First-principles data

r²SCAN+rVV10 gives amorphous H42C23N18Si17 at 2.080 g/cm³ (remark: a learned potential made the glass) a Young's modulus E of 113 GPa, an average atomic coordination of 3.58, an average distance between bonded atoms of 1.730 angstrom, an energy of formation from the elements of -0.346 eV per atom and a pressure (p) of 1.1 GPa. DFT (r2SCAN) gives amorphous hafnium silicon aluminum oxynitride (Si/(Hf+Si+Al) = 0.35, Al/(Hf+Si+Al) = 0.09, N/(N+O) = 0.5) (remark: a learned potential made the glass) a static relative permittivity of 16.1. r²SCAN with HSE06's shift predicts that a-Si₀.₆₈B₀.₂₂P₀.₁O₁.₉₄ (remark: a learned potential made the glass) has a calculated optical band gap (Tauc) of 8.04 eV and a real part of the refractive index at 633 nm of 1.458. r²SCAN with HSE06's shift gives a-Ga₀.₂Ge₀.₁Sb₀.₃₂Te₀.₃₈ (remark: a learned potential made the glass; this method failed a lab check: Tauc gap, between like materials) a calculated optical band gap (Tauc) of 0.508 eV. r²SCAN with HSE06's shift predicts that a-Si₀.₇₈Na₀.₂₂O₁.₆₇ (remark: a learned potential made the glass) has a calculated optical band gap (Tauc) of 6.59 eV and a real part of the refractive index at 633 nm of 1.468. r²SCAN+rVV10 gives amorphous As5Te59Se36 (remark: a learned potential made the glass) a material density of 5.306 g/cm^3, a Young's modulus E of 16.3 GPa, an average atomic coordination of 2.24, an average distance between bonded atoms of 2.670 angstrom and an energy of formation from the elements of 0.101 eV per atom. DFT (r2SCAN) predicts that a-Zn₀.₄Ge₀.₃W₀.₂In₀.₁O₁.₇₅ (remark: a learned potential made the glass) has a static relative permittivity of 10.6. r²SCAN with HSE06's shift gives a-Si₀.₆₂Mg₀.₂₉B₀.₀₉O₁.₆₆₅ (remark: a learned potential made the glass) a calculated optical band gap (Tauc) of 6.54 eV and a real part of the refractive index at 633 nm of 1.548.